crystal	symmetry	system	functional	remark	result
SnCdCuAgSe2S2	P-4, #81	2 + 2 superlattice	DFT (PBEsol)	-	atomic volume 23.8 Å3/atom
IrPtCu	C2/m	-	DFT (PBEsol)	-	average bond length from Ir to its 12 closest atoms 2.684 Å
Eu2HFCl2	P21/m, #11	2 + 2 superlattice	r2SCAN meta-GGA	-	calculated band gap 0.92 eV
NiCrBaAs2	I-4m2, #119	-	SevenNet-0 (machine-learned potential)	doubtful: it relaxed to a cell whose proportions differ from the given one's by over 8%	formation energy from the elements -0.63 eV/atom